| Compound | Space group | Case | Theory | Remark | Result |
|---|---|---|---|---|---|
| Hf2CoIn | P4/mmm | ferromagnetic (001) sheets with alternating magnetization | HSE06 | - | computed band gap E_g 0.00 eV |
| Sc3Ag2Si4 | C2/m | - | SevenNet-l3i5 (machine-learned potential) | - | lowest optical-branch frequency at the BZ center (negative for an imaginary mode) 65.71 1/cm |
| Sc2AlSi2 | Immm | - | PBEsol | - | formation energy -0.76 eV atom⁻¹ |
| InTaNi2 | P4/mmm | - | PET-OMat-S (machine-learned potential) | without LO-TO splitting | maximum zone-center phonon frequency (no LO-TO splitting) 210 1/cm |
| CaAgSb | Pnma | - | HSE06 | - | computed direct band gap 0.888 eV; median of the energy distribution of optical transitions 3.382 eV |
| CdAlAsTe | R3m | on the lattice of CdAlSbTe | LDA | - | computed band gap E_g 0.00 eV |
| ordered Ge0.125Si0.875 | Cm | (010) biaxial strain, ε = +1.6% | PBEsol | - | volume 20.9 Å3/atom |
| C52H46O4 | P-1 | - | sX-LDA | - | computed direct band gap 2.313 eV |